DFT results

Task: estimate the PBEsol result for O2Ti [P3121, no. 152].
Answer: relative energy (rutile phase = 0) 153.0 meV atom⁻¹